Simulation summary

The (100) facet of tantalum germanide (Ta2Ge) (Pnma) (6.8 Å thick film) was studied in HSEsol, where its workfunction equals 3.46 eV.
Within GGA-PBEsol, a neutral C vacancy (next to 2 Mo, 2 Ta and 2 W) in TaW2Mo3C3 (Cm) (27-atom cell) is found to have a DOS near EF (about ±0.4 eV) of 0.470 states/eV per atom.
The (101) surface of Ca3Ag2 (P4/mbm) (11.4 Å film) was studied in r2SCAN meta-GGA, where its mean nearest-neighbour distance equals 3.000 Å, its vertical distance between the film's topmost and bottommost nuclei equals 10.57 Å and its minimum nearest-neighbour distance equals 2.808 Å.
The (100) surface of CaRhSi (P4/nmm) (10.2 Å film) was studied in DFT-LDA, where its DOS near EF (about ±0.2 eV) equals 0.611 states/eV per atom.
Cu4SiGeS6 (P1) was studied in MACE-MPA-0 (machine-learned potential), where its vt (polycrystal) equals 2.677 km/s and its Debye temperature from elastic wave velocities equals 339.0 K.
Within r2SCAN meta-GGA, the (10-10) facet of intermetallic UIrAl (P-62m) (11.8 Å thick film) (remark: doubtful: it includes the strain energy of another functional's geometry) is found to have a γ_surf of 1.70 J/m2.
beryllium magnesium zinc sulfide (Be2MgZn5S8) (Amm2) was studied in HSE06 hybrid DFT, where its mean atomic volume equals 18.6 Å³/atom.
Within r2SCAN meta-GGA, MgAg2SiTe4 (I-42m) is found to have a bulk elastic modulus of 44 GPa.
Within GGA-PBEsol, WMoNbC3 (Pm) (remark: doubtful: it relaxed to a cell whose proportions differ from the given one's by over 8%) is found to have a mean atomic volume of 10.6 Å³/atom.
Within HSE06 hybrid DFT, the (100) surface of Na2BaSiSe4 (I-42m) (7.4 Å film) is found to have a γ_surf of 0.30 J/m2.
Within GGA-PBEsol, Rb2KNaCu2As2 (Pm) is found to have a bulk elastic modulus of 21 GPa.
intermetallic TaV2Rh3Ni6 (C2/m) was studied in PET-OMat-S (machine-learned potential), where its mean atomic volume equals 12.5 Å³/atom.
Within r2SCAN meta-GGA, the (100) surface of Ni5In (Cmmm) (3.6 Å film) is found to have a DOS near EF (about ±0.2 eV) of 0.987 states/eV per atom, a spin polarization ratio near the Fermi energy of -63.49 % and a highest spin moment of any atom of 0.793 Bohr magnetons.
zirconium niobium nitride (ZrNbN) (P4/nmm) was studied in GGA-PBEsol, where its DOS near EF (about ±0.2 eV) equals 0.450 states/eV per atom.
An antimony atom occupying a silicon lattice site in titanite-type CaAlSiO4F (sublattice concentration 1/4) was studied in r2SCAN+rVV10, where its total magnetic moment per cell equals 1 Bohr magnetons and its highest spin moment of any atom equals 0.218 Bohr magnetons.
Within GGA-PBEsol, a neutral molybdenum vacancy (next to 4 Mo and 4 W) in intermetallic W2Mo5 (I4/mmm) (35 atoms per supercell) is found to have a DOS near EF (about ±0.4 eV) of 0.593 states/eV per atom.
manganese cobalt bismuth sulfide (Mn2CoBi3S6) (C2/m) was studied in GGA-PBEsol, where its average distance from Mn to its 6 nearest neighbors equals 2.297 Å and its average distance from Co to its 6 nearest neighbors equals 2.245 Å.
Within MACE-MPA-0 (machine-learned potential), VCrMnGe (F-43m) is found to have a formation enthalpy of -0.19 eV/atom.
The (11-20) surface of KCd2Zn2As3 (R-3m) (10.5 Å film) was studied in HSE12 (remark: doubtful: it includes the strain energy of another functional's geometry), where its γ_surf equals 0.46 J/m2.
Within r2SCAN meta-GGA, scandium platinum silicide (ScPt2Si) (Cmcm) is found to have a mean atomic volume of 15.9 Å³/atom.
Within MEAM (force field), the (110) surface of TiV2 (I4/mmm) (8.6 Å film) is found to have a γ_surf of 2.77 J/m2.
Within HSE06 hybrid DFT, intermetallic RhCo4 (P-6m2) (remark: doubtful: the cell isn't fully relaxed) is found to have a DOS near EF (about ±0.4 eV) of 0.357 states/eV per atom, a spin polarization ratio near the Fermi energy of -28.42 % and a highest spin moment of any atom of 2.313 Bohr magnetons.
A silver atom occupying a nickel lattice site (next to 8 Au and 4 Ni) in intermetallic Ni3Au5 (Cmmm) (sublattice concentration 1/12) was studied in r2SCAN meta-GGA, where its cell length a equals 7.459 Å, its b equals 8.120 Å, its unit-cell edge length c equals 4.024 Å, its avg. dopant–NN distance (12 neighbors) equals 2.814 Å and its relative change in mean atomic volume equals 1.563 %.
Within HSE06 hybrid DFT, a vanadium atom occupying a molybdenum lattice site in strontium molybdenum oxide (SrMoO4) (P21/c) (sublattice concentration 1/4) is found to have a ΔE_sub of 0.82 eV.